At the harmonic transition-state theory on r²SCAN+rVV10//rev-vdW-DF2 level, the dissociation of adsorbed MoCl4 into adsorbed MoCl3 and Cl on O-precovered Mo(110) (6.2 O atoms per nm²) (supercell area of 1.12 nm²) (remark: the same calculation in rev-vdW-DF2 missed its lab check on clean surfaces' barriers; the layer rearranges into a higher form than its reference, and a lower one may exist; it may split as it lands; may be too fast, as any rise to the separated fragments isn't counted) shows a log10 k_f(200 °C) in s⁻¹ of 8.5, a log10 k_f(300 °C) in s⁻¹ of 9.2 and a log10 k_f(400 °C) in s⁻¹ of 9.8.

According to harmonic transition-state theory on RPBE//rev-vdW-DF2, the reaction Al(hfac)(CH3)* → Al(CH3)* + hfac* on Ru(0001) (hfac: hexafluoroacetylacetonate) has a log10 k_f(200 °C) in s⁻¹ of 1.0, a log10 k_f(300 °C) in s⁻¹ of 3.2, a log10 k_f(400 °C) in s⁻¹ of 4.8 and a base-10 logarithm of the per-site reverse rate constant in s⁻¹ at 300 °C and unit coverages of 9.8.